[r2SCAN] Ti2GeSi3 [Pmmn]: calculated density = 4.77 g/cm^3, energy above the convex hull of competing phases = 38 meV per atom, cohesive energy = 5.04 eV atom⁻¹, DOS at E_F = 0.22 per eV per atom
[PBEsol] ScZrBi [I4/mmm]: ΔH_f = -0.56 eV atom⁻¹
[an independent-particle absorption spectrum (r²SCAN, shifted to HSE06's gap)] Sn2OF5 [C2/m]: calculated offset of the absorption edge above E_g = 0.62 eV, birefringence at a wavelength of 589 nm = 0.066, refractive index at 589 nm = 1.71
[r²SCAN+rVV10] Ca4Rh5P5 [Cmcm]: volume = 17.6 Å^3/atom
[r2SCAN] BaNb7O9 [P4/mmm]: bulk modulus = 216 GPa
[r2SCAN] Ti2ReB2 [P4/mbm]: calculated density = 9.07 g/cm^3, energy above the convex hull of competing phases = -46 meV per atom, cohesive energy = 6.72 eV atom⁻¹, DOS at E_F = 0.21 per eV per atom
[r2SCAN] Gd2Cu2As3O [P21/m]: ΔH_f = -1.39 eV atom⁻¹
[G0W0@r²SCAN] La3InO6 [Cmc21]: calculated difference between the direct and fundamental G0W0 band gaps without excitonic effects = 0.10 eV
[r²SCAN+U] Li2CuW2O8 [P-1]: net magnetization = 0.00 μB/atom
[r2SCAN] LiIrAl2 [Fm-3m]: calculated density = 7.79 g/cm^3, energy above the convex hull of competing phases = -29 meV per atom, cohesive energy = 4.75 eV atom⁻¹, DOS at E_F = 0.37 per eV per atom
[BEEF-vdW against the same mixture relaxed again] SrCuGe3 [I4mm], compare: mixture: formation energy from competing phases (BEEF-vdW) = 30 meV per atom
[r2SCAN] CrTa2O6 [P42/mnm]: maximum on-site magnetic moment = 2.47 μB, μ_0M_s = 0.00 T, energy by which FM order is favored over the best competing order = -18 meV per magnetic atom